Calculated properties

formula  system  theory  remark  result
hydroxylated monoclinic HfO$_2$($\bar{1}$11) surface (2.3 terminal OH/nm², 2.3 bridging OH/nm²)  C atom (in C6H6N; bonded to H and 2 C; one of 5 alike) of the adsorbed product of the step OH* + aniline → NHPh* + H2O, adsorbed at a surface density of 0.76 × 10¹⁴ per cm²  PBEsol ΔSCF on r2SCAN+rVV10 geometries  its lab check passed, but had no case like this; the product may have lower forms  C 1s BE (vs. E$_{vac}$ of the adsorbate-free surface, one-point calibration to experiment) 289.29 eV
pristine (0001) facet of α-phase Al$_2$O$_3$  C atom (bonded to 3 H and C) of intact adsorbed EtOH, adsorbed at a surface density of 0.73 × 10¹⁴ per cm²  HSE06 ΔSCF on r2SCAN+rVV10 geometries  -  C 1s BE (vs. E$_{vac}$ of the adsorbate-free surface, one-point calibration to experiment) 290.53 eV
pristine W(110)  C atom (in C8H13Pt; bonded to H, 2 C and Pt) of reacted Pt(MeCp)Me3 (split into C8H13Pt (on W) and CH3 (on W)), adsorbed at a surface density of 0.88 × 10¹⁴ per cm²  r2SCAN ΔSCF on r2SCAN+rVV10 geometries  its lab check passed, but had no case like this; other products may be lower  carbon 1s electron binding energy below the Fermi level after calibration against a single experimental peak 284.37 eV
bare TiC(100)  -  RPBE ΔSCF on r2SCAN+rVV10 geometries  its lab check passed, but had no case like this  C 1s core-electron binding energy (CEBE) in the bulk interior, with respect to E$_F$ and calibrated to a single experimental line 281.82 eV
gaseous butylamine (BuNH2)  C atom (bonded to 2 H and 2 C; C-C 1.52 Å), free molecule  PBEsol ΔSCF on r2SCAN+rVV10 geometries  -  C 1s BE (vs. E$_{vac}$, one-point calibration to experiment) 290.64 eV; shift in C 1s core ionisation energy relative to carbon attached to 4 H in CH$_4$ gas -0.20 eV
pristine Mo(110)  C atom (bonded to 2 H, N and C; one of 2 alike) of intact adsorbed SiMe3(NEt2), adsorbed at a surface density of 0.89 × 10¹⁴ per cm²  PBEsol ΔSCF on r2SCAN+rVV10 geometries  its lab check passed, but had no case like this  carbon 1s electron binding energy below the Fermi level after calibration against a single experimental peak 285.94 eV
gaseous trimethylphosphine (PMe3)  C atom (bonded to 3 H and P; one of 3 alike), free molecule  RPBE ΔSCF on r2SCAN+rVV10 geometries  -  C 1s BE (vs. E$_{vac}$, one-point calibration to experiment) 290.25 eV; shift in C 1s core ionisation energy relative to carbon attached to 4 H in CH$_4$ gas -0.59 eV
gaseous 4-methylamino-3-penten-2-one (Hacnac)  C atom (bonded to 3 H and C; C-C 1.49 Å), free molecule  HSE06 ΔSCF on r2SCAN+rVV10 geometries  -  C 1s BE (vs. E$_{vac}$, one-point calibration to experiment) 291.14 eV; shift in C 1s core ionisation energy relative to carbon attached to 4 H in CH$_4$ gas 0.30 eV
bare Ru(0001)  C atom (bonded to 3 H and N) of intact adsorbed MeNH2, coverage 0.99 per nm²  r2SCAN ΔSCF on r2SCAN+rVV10 geometries  its lab check passed, but had no case like this  carbon 1s electron binding energy below the Fermi level after calibration against a single experimental peak 285.70 eV
clean (110)-oriented GaAs surface  C atom (bonded to H, N and C; one of 2 alike) of intact adsorbed pyridine, adsorbed at a surface density of 0.74 × 10¹⁴ per cm²  PBEsol ΔSCF on r2SCAN+rVV10 geometries  its lab check passed, but had no case like this; less sure, as electrons probably drifted into a level that the hole pulls down  C 1s BE (vs. E$_{vac}$ of the adsorbate-free surface, one-point calibration to experiment) 290.93 eV
silanol-terminated SiO$_2$ (α-cristobalite, (101) face) with 4.9 single ≡Si–OH sites per nm²  C atom (in C16H36MgN4; bonded to 3 H and C; C-C 1.50 Å; one of 2 alike) of reacted bis(N,N'-diisopropylacetamidinato)magnesium (turned into C16H36MgN4 (with H2 from the slab, on O)), adsorbed at a surface density of 0.61 × 10¹⁴ per cm²  HSE06 ΔSCF on r2SCAN+rVV10 geometries  its lab check passed, but had no case like this; other products may be lower  C 1s BE (vs. E$_{vac}$ of the adsorbate-free surface, one-point calibration to experiment) 291.64 eV
pristine (001) facet of C54-type TiSi$_2$  C atom (bonded to H, 2 C and Ru, and to Ti of the surface; C-C 1.49 Å, C-Ru 2.23 Å, C-surface Ti 2.39 Å) of intact adsorbed RuCp2, adsorbed at a surface density of 0.64 × 10¹⁴ per cm²  PBEsol ΔSCF on r2SCAN+rVV10 geometries  its lab check passed, but had no case like this; the thin slab distorts; the surface is metastable, as it has a lower form; partly dissociated, with a bond stretched by over 18%  carbon 1s electron binding energy below the Fermi level after calibration against a single experimental peak 284.57 eV
NH$_2$/H-terminated Si(100)-(2×1) (one of each per dimer, all NH$_2$ on the same side of the dimer row)  C atom (in C9H24HfN3; bonded to 2 H, N and C; one of 3 alike) of the adsorbed product of the step N-H* + Hf(NEtMe)4 → N-Hf(NEtMe)3* + HNEtMe, adsorbed at a surface density of 0.85 × 10¹⁴ per cm²  HSE06 ΔSCF on r2SCAN+rVV10 geometries  its lab check passed, but had no case like this; the product may have lower forms  C 1s BE (vs. E$_{vac}$ of the adsorbate-free surface, one-point calibration to experiment) 289.54 eV
gaseous bis(ethylcyclopentadienyl)magnesium (Mg(EtCp)2)  C atom (bonded to 3 C and Mg; one of 2 alike), free molecule  HSE06 ΔSCF on r2SCAN+rVV10 geometries  its lab check passed, but lacked some of these elements  C 1s BE (vs. E$_{vac}$, one-point calibration to experiment) 289.86 eV; shift in C 1s core ionisation energy relative to carbon attached to 4 H in CH$_4$ gas -0.98 eV
pristine Rh(111)  C atom (in CH3; bonded to 3 H, and to 3 Rh of the surface) of reacted ZnMe2 (split into CH3Zn (on Rh) and CH3 (on Rh)), adsorbed at a surface density of 1.01 × 10¹⁴ per cm²  r2SCAN ΔSCF on r2SCAN+rVV10 geometries  its lab check passed, but had no case like this; other products may be lower  carbon 1s electron binding energy below the Fermi level after calibration against a single experimental peak 284.01 eV
hydroxylated monoclinic ZrO2(-111), with 4.5 bridging OH per nm²  C atom (in C6H18N3O3Zr; bonded to 2 H, N and O) of the adsorbed product of the step O-Zr(NMe2)3* + O3 → O-Zr(NMe2)2(NMeCH2-OOOH)* (earlier: Zr(NMe2)4 binds at O-H and loses NMe2 as HNMe2), coverage 0.75 per nm²  HSE06 ΔSCF on r2SCAN+rVV10 geometries  its lab check passed, but had no case like this; the product may have lower forms  C 1s BE (vs. E$_{vac}$ of the adsorbate-free surface, one-point calibration to experiment) 291.91 eV